crystal; system; method; remark; net GPC (Nb, 100 °C) [atoms/nm²]; net GPC (Si, 100 °C) [atoms/nm²]; net GPC (Nb, 300 °C) [atoms/nm²]; net GPC (Si, 300 °C) [atoms/nm²]
NbSi2 film grown by thermal ALD from successive NbF5, Si2Cl6 and H2 exposures, in that order, on Si-terminated NbSi2(10-12); doses: 10 Pa for 2 s then 100 Pa for 10 s then 100 Pa for 10 s, with 5 s purges; a mean-field microkinetic model on optB88-vdW//rev-vdW-DF2 (worse than guessing on published processes); "this model missed its lab check; saturation is unsure, as dense layers rebuild the surface; no growth of NbSi2; that may be false, as this functional puts deposition too far uphill"; 0.00; 0.00; 0.00; 0.00